Compound & Space group & Theory & Result \\
\hline
tetragonal Ba$_2$LaNbO$_6$ & I4/m & r²SCAN & La NQCC (absolute value) 3.39 MHz; highest La NQR frequency 0.726 MHz; principal component of the electric field gradient at the niobium site 0.57 ×10²¹ V/m²; niobium electric field gradient (EFG) asymmetry parameter 0.00; Nb NQCC (absolute value) 4.38 MHz; highest Nb NQR frequency 0.731 MHz \\
hexagonal LaYPt$_4$In$_2$ & P$\bar{6}$m2 & r²SCAN & C11 186 GPa; C12 115 GPa; C13 84.3 GPa; C33 155 GPa; C44 40.5 GPa \\
tetragonal Fe$_2$CuGa & P4/mmm & r²SCAN & real part of the dielectric function at 633 nm -4.3; ε$_2$ at 633 nm 17 \\
NbMnRuSn & F-43m & r²SCAN & interband contribution to ε$_2$ at 0.5 eV 56; interband contribution to ε$_2$ at 0.75 eV 30; interband contribution to ε$_2$ at 1 eV 25; interband contribution to ε$_2$ at 1.25 eV 26; interband contribution to ε$_2$ at 1.5 eV 22; interband contribution to ε$_2$ at 2 eV 22 \\
monoclinic Fr$_3$Rb$_2$(O$_2$)$_4$ & C2/m & r2SCAN+rVV10 & resistivity–mean free path product along the worst axis 411 ×10⁻¹⁶ Ω m²; current spin polarization -100 % \\
CeU3Pu2N6 & C2/m & r²SCAN & formation energy from the elements -1.58 eV atom⁻¹ \\
orthorhombic SrTeSe$_3$ & Pnma & r2SCAN+rVV10 & occupation n_5s per Te atom 1.9; mean energy of the filled tellurium 5s states measured from the valence band edge -11.74 eV; occupation n_5p per Te atom 3.2; occupation n_4p per Se atom 4.7; mean energy of the filled selenium 4p states measured from the valence band edge -2.64 eV \\
tetragonal Mg$_2$MnRh$_9$ & P4/mmm & r²SCAN & free-carrier plasma frequency 4.98 eV; Fermi-surface rms average of v$_F$ 3.65 ×10⁵ m/s; figure of merit ρ$_{0λ}$ 8.33 ×10⁻¹⁶ Ω m²; lowest Drude plasma frequency 4.43 eV; maximum Drude plasma frequency 5.23 eV; ρλ along the most favorable axis 7.56 ×10⁻¹⁶ Ω m² \\